formula	system	theory	Sc-C distance (breaking bond) [Å]	Sc-C Mayer bond order (breaking bond)	H-I distance (breaking bond) [Å]	H-I Mayer bond order (breaking bond)	Sc-I distance (forming bond) [Å]	Sc-I Mayer bond order (forming bond)
transition state of the gas-phase protolysis ScCp2Cl + HI → ScCpClI + CpH	on the singlet surface	ωB97X-D3(BJ)	2.49	1.52	1.79	0.59	2.95	0.51